formula	symmetry	functional	electronic DOS g(E_F) [states/eV per atom]	avg. Fermi velocity v_F [10⁵ m/s]
vanadium(III) nitride	P4/nmm, #129	r2SCAN	0.739	4.603